Simulation summary

When orthorhombic ScTiO2(AsO4) [Pna2_1] is calculated with DFT-r2SCAN, the energy of formation is -2.66 eV/atom.

We ran DFT-r2SCAN on rhombohedral LiAg3F6 [R-3] and found that its density is 5.86 g/cm³, its energy above competing phases is 78 meV/atom and its cohesive energy is 3.13 eV/atom.

We ran DFT-PBE on As [I4/mmm] and found that its density is 5.57 g/cm³, its energy above competing phases is 111 meV/atom, its cohesive energy is 2.86 eV/atom and its states at Fermi level is 0.43 per eV per atom. In experiments on As (R-3m), the cohesive energy is 301.8 kJ/mol (enthalpy of atomisation). In experiments on As (phase not stated), the density is 5.72 g/cm³ (293 K, one allotrope, not named).

When CaTi2O4 [Cmcm] is calculated with r²SCAN+U, the density is 4.28 g/cm³ and the energy above competing phases is -68 meV/atom.

We ran DFT-HSE06 on K2NiAs2 [Cmcm] and found that its calculated band gap is 0.00 eV.

We ran r²SCAN+U on cubic RuMoF6 [Fm-3m] and found that its largest atomic moment is 1.71 μB and its magnetisation is 0.00 T.

We ran r²SCAN+rVV10 on EuCl2 [Pnma] and found that its largest atomic moment is 6.87 μB, its magnetisation is 1.11 T and its lead of parallel spins over the best other order is 1 meV per magnetic atom.

When ZnBe3Se4 [I-42m] is calculated with DFT-HSE06, the calculated least direct gap is 3.53 eV, the density is 4.60 g/cm³ and the energy above competing phases is 19 meV/atom.

When RbNbO3 [Cmcm] is calculated with DFT-r2SCAN, the density is 3.46 g/cm³, the energy above competing phases is 43 meV/atom and the cohesive energy is 5.83 eV/atom.

We ran DFT-PBE on tetragonal Sc3Pt5 [P4/mmm] and found that its density is 13.62 g/cm³, its cohesive energy is 6.06 eV/atom and its states at Fermi level is 0.51 per eV per atom.

We ran DFT-HSE06 on tetragonal BeB2S4 [I-42m] and found that its calculated least direct gap is 2.67 eV.

When monoclinic Cs3TlTeS [P2_1/m] is calculated with optB86b-vdW, the density is 5.18 g/cm³ and the energy above competing phases is 29 meV/atom.

When rhombohedral CsRb2Au3Bi2 [R3m] is calculated with r²SCAN+rVV10, the volume is 34.7 Å³/atom.

We ran DFT-r2SCAN on cubic Rb2MgZnF6 [Fm-3m] and found that its volume is 13.6 Å³/atom.

We ran r²SCAN+rVV10 on monoclinic Zr2Br3Cl [Pm] and found that its density is 5.15 g/cm³ and its cohesive energy is 4.58 eV/atom.

When triclinic NaHfI5 [P-1] is calculated with DFT-r2SCAN, the density is 4.71 g/cm³, the energy above competing phases is 8 meV/atom and the cohesive energy is 3.13 eV/atom.

When cubic EuTl3 [Pm-3m] is calculated with DFT-r2SCAN, the energy of formation is -0.34 eV/atom.

When Mg3Fe9Cr4O24 [P1] is calculated with DFT-r2SCAN, the volume is 10.3 Å³/atom.

When hexagonal BaRh2Pb3 [P6/mmm] is calculated with DFT-r2SCAN, the volume is 25.8 Å³/atom.

We ran DFT-PBE on Nd2Co2SiC [Immm] and found that its density is 6.94 g/cm³, its energy above competing phases is -14 meV/atom and its states at Fermi level is 0.83 per eV per atom.

We ran DFT-r2SCAN on orthorhombic UCo [Pmma] and found that its bulk modulus is 123 GPa.

We ran HSE06+D3 on trigonal BaCaAg2Bi2 [P-3m1] and found that its energy of formation is -0.76 eV/atom.

We ran DFT-HSE06 on orthorhombic InIr3S5 [Pmn2_1] and found that its calculated band gap is 0.49 eV.

When monoclinic Na3Ni2AlO6 [C2/m] is calculated with r²SCAN+U, the energy of formation is -1.85 eV/atom.

When SrBeSbH [P3m1] is calculated with DFT-r2SCAN, the net moment is 0.00 μB/atom.

When orthorhombic CoAu2Ga6 [Immm] is calculated with DFT-r2SCAN, the density is 9.30 g/cm³, the cohesive energy is 3.38 eV/atom and the states at Fermi level is 0.36 per eV per atom.

We ran r²SCAN+U on tetragonal Ra2TiMoO6 [I4/mmm] and found that its volume is 13.7 Å³/atom.

We ran DFT-PBE on rhombohedral Cs4CdBiP [R3m] and found that its volume is 53.4 Å³/atom.

When trigonal TlIn(SeO4)2 [P321] is calculated with DFT-r2SCAN, the density is 5.14 g/cm³, the energy above competing phases is 5 meV/atom and the cohesive energy is 3.68 eV/atom.

We ran DFT-PBE on tetragonal Mg2In5Ga [P4/mmm] and found that its shear modulus is 8 GPa and its Young's modulus is 23 GPa.

We ran DFT-PBE on tetragonal ZrVGe [P4/nmm] and found that its density is 6.99 g/cm³, its energy above competing phases is -68 meV/atom, its cohesive energy is 5.78 eV/atom and its states at Fermi level is 0.46 per eV per atom.

We ran r²SCAN+rVV10 on rhombohedral tetraboron carbide and found that its net moment is 0.00 μB/atom.